compound  method  remark  result
MoIr on top of AlGaN2(0001)  DFT (r2SCAN)  -  interfacial energy 2.21 J/m²
cubic HfN(100) on top of cubic BaO(100)  r2SCAN+rVV10 with HSE06 band edges  this method failed a lab check: a barrier's change between two metals on one substrate  electron barrier height -0.05 eV; hole barrier height 3.28 eV